First-principles data

Calculations on Ti$_2$Ag$_2$InGa (P$\bar{6}$m2) with rVV10 (remark: doubtful: it includes the strain energy of another functional's geometry) yield a heat of formation of -0.01 eV atom⁻¹.
With DFT-LDA, we obtain for Ba2Ag2AsP (P-6m2) (remark: doubtful: it includes the strain energy of another functional's geometry) a heat of formation of -0.77 eV atom⁻¹.
With r2SCAN meta-GGA, we obtain for IrAg$_2$In$_3$ (P2/m) a heat of formation of 0.06 eV atom⁻¹.
Calculations on Be$_2$Zn$_3$SSe$_4$ (R3m) with r2SCAN+D3(BJ) (remark: doubtful: it includes the strain energy of another functional's geometry) yield a heat of formation of -0.87 eV atom⁻¹.
Calculations on ordered In$_{0.25}$Ga$_{0.75}$S (Pm) with PET-OMAD-S (machine-learned potential) yield a heat of formation of -0.57 eV atom⁻¹.
With r2SCAN meta-GGA, we obtain for Zr$_3$AgAl$_3$Si$_2$ (P$\bar{6}$2m) a heat of formation of -0.55 eV atom⁻¹.
Calculations on NaLaHf2O6 (R3) with GGA-PBEsol (remark: doubtful) yield a heat of formation of -3.28 eV atom⁻¹.
Calculations on WMoNiAl (F-43m) with DFT-LDA yield a heat of formation of -0.02 eV atom⁻¹.
With MS-PBEl, we obtain for Mg2PdAl (P63/mmc) (remark: doubtful: it includes the strain energy of another functional's geometry) a heat of formation of -0.52 eV atom⁻¹.
Calculations on Ge$_2$SiC (P3m1) with PET-MAD-S 1.6 (machine-learned potential) yield a heat of formation of 0.42 eV atom⁻¹.
Calculations on W$_2$Co$_6$AlCu$_3$ (I4mm) with GGA-PBEsol yield a heat of formation of 0.04 eV atom⁻¹.
Calculations on Cu$_2$GaAlSeS$_3$ (P1) with HSE06 hybrid DFT yield a heat of formation of -0.82 eV atom⁻¹.
Calculations on Cs2Pb2Cl5Br (Amm2) with PET-OMat-S (machine-learned potential) yield a heat of formation of -1.67 eV atom⁻¹.
Calculations on Ti$_3$Mn$_2$Pd (P4/mmm) with r2SCAN meta-GGA yield a heat of formation of -0.34 eV atom⁻¹.
With GGA-PBEsol, we obtain for TiAlB$_4$ (P6/mmm) (superlattice with 2/2 periodicity) a heat of formation of -0.57 eV atom⁻¹.
Calculations on PdZn$_5$ (P$\bar{6}$2m) with GGA-PBEsol yield a heat of formation of -0.25 eV atom⁻¹.
Calculations on Hf3WN4 (Cmmm) with r2SCAN+rVV10 yield a heat of formation of -1.58 eV atom⁻¹.
With GGA-PBEsol, we obtain for Ba$_3$Sr$_3$O$_2$S$_4$ (Cm) a heat of formation of -2.26 eV atom⁻¹.
With DFT-LDA, we obtain for ordered Zr$_2$Si$_{0.5}$Sn$_{0.5}$ (I422) (remark: doubtful: it includes the strain energy of another functional's geometry) a heat of formation of -0.61 eV atom⁻¹.
Calculations on Cs2SnBr4I2 (I4/mmm) with PET-OMat-S+D3(BJ) (machine-learned potential) yield a heat of formation of -1.45 eV atom⁻¹.
Calculations on MgZnS2 (I-42d) with r2SCAN meta-GGA yield a heat of formation of -1.31 eV atom⁻¹.
With r2SCAN meta-GGA, we obtain for VRu$_2$Si (P4/mmm) a heat of formation of -0.55 eV atom⁻¹.
With GAM, we obtain for ScCuSeTe (R-3m) a heat of formation of -0.55 eV atom⁻¹.
With DFT-LDA, we obtain for RbSr$_2$O$_6$At (R$\bar{3}$) a heat of formation of -2.00 eV atom⁻¹.